Crystal, Symmetry, System, Theory, Remark, Result
2H-MoS2, P6_3/mmc, sulfur-on-molybdenum antisite (S_Mo), r²SCAN+rVV10 with HSE06 band edges, -, "E_ZPL (hole capture, initial charge -1) 0.80 eV; reorganization energy for hole capture by the q = -1 defect 0.03 eV; emission peak energy for radiative hole capture in charge state -1 0.77 eV; emission bandwidth at 300 K for hole capture by a center of charge -1 0.09 eV"
ZrSi2O6, C2/c, vacancy on the zirconium sublattice (V_Zr), r²SCAN with HSE06 band edges, further charges may be stable, no. of unpaired electrons for defect charge +2 0.00; no. of unpaired electrons for defect charge +1 1; no. of unpaired electrons for defect charge 0 0.00; no. of unpaired electrons for defect charge -1 1; no. of unpaired electrons for defect charge -2 0.00; no. of unpaired electrons for defect charge -3 1
Bi2WO4(TeO3)2, C2/c, "vacancy on the oxygen sublattice (V_O), frac. coords [0.0, 0.1, 0.9], Wyckoff symbol 8f", r²SCAN+rVV10 with HSE06 band edges, -, charge-state transition level (2+/0) referenced to the VBM 2.03 eV; charge-state transition level (2+/0) under the CBM 1.88 eV
smirnite (Bi2O2(TeO3)), -, "nitrogen on the oxygen site (N_O), 8d: 0.43, 0.14, 0.21", HSE06 hybrid DFT, -, charge-state transition level (1+/1−) referenced to the VBM 1.20 eV; charge-state transition level (1+/1−) under the CBM 1.94 eV
chalcopyrite ZnGeAs2, I-42d, "germanium self-interstitial (Ge_i), at the defect's most favorable μ limit", r²SCAN with HSE06 band edges, -, E_form (E_F at midgap) 3.46 eV
Al4SnO7, Pmn2_1, "chlorine on the oxygen site (Cl_O), 4b (0.15 0.2 0.66), allowed μ_i giving the lowest defect E_form", r²SCAN with HSE06 band edges, further charges may be stable, defect formation energy at the valence band maximum (q = +1) -1.14 eV; defect formation energy at the valence band maximum (q = 0) 2.62 eV; defect formation energy at the valence band maximum (q = -1) 7.64 eV
InAlTe3, Cc, "silicon on the aluminum site (Si_Al), at the defect's most favorable μ limit", r²SCAN+rVV10 with HSE06 band edges, -, defect formation energy at the valence band maximum (q = +1) 0.17 eV; defect formation energy at the valence band maximum (q = 0) 1.33 eV; defect formation energy at the valence band maximum (q = -1) 2.58 eV
Si-I, -, vacancy–gallium complex (V_Si–Ga_Si), HSE06 hybrid DFT, -, E_b (positive if bound) for Ga_Si′ + V_Si•• -> (Ga_Si–V_Si)• 1.61 eV; E_b (positive if bound) for Ga_Si′ + V_Si• -> (Ga_Si–V_Si)× 1.45 eV; E_b (positive if bound) for Ga_Si′ + V_Si× -> (Ga_Si–V_Si)′ 0.96 eV